gas-phase dissociative ionization e⁻ + HfCpH2 → HfCpH⁺ + H + 2 e⁻ | B2GP-PLYP-D3(BJ)//ωB97X-D3(BJ) (remark: not checked against measurements) | E_th (thermochemical, 0 K) 9.23 eV